Task: estimate the ωB97M-V//ωB97X-D3(BJ) result for gaseous Cr(CO)4(SMe2) (name: tetracarbonyl(dimethyl sulfide)chromium).
Answer: change in the anion's energy on relaxing from the neutral's geometry -0.17 eV